| Crystal | Space group | Method | Real part ε1 of the complex permittivity for 633 nm light | Imaginary part of the dielectric constant at a wavelength of 633 nm |
|---|---|---|---|---|
| SrPd4Ga6 | P-6m2 | r2SCAN | -15 | 16 |